DFT results

When the dissociation of adsorbed CH₃C(C)CH₃ into adsorbed CH₃C(C)CH₂ and H on the Al/Ru-terminated RuAl(110) surface is calculated with optB88-vdW//rev-vdW-DF2 (remark: the same calculation in rev-vdW-DF2 missed its lab check), the reaction barrier measured from the adsorbed reactant is 0.71 eV.

When the dissociation of Ru(acac)3* into Ru(acac)2* and acac* on Ru(0001) with 5.0 preadsorbed O atoms per nm² (1.59 nm² cell, acac: acetylacetonate) is calculated with RPBE//rev-vdW-DF2 (remark: the barrier may be far too high, as the path may not begin at the reactant's lowest pose; DFT didn't follow the whole path; the reactant is unbound in this method, so this means little), the reaction barrier measured from the adsorbed reactant is 0.87 eV.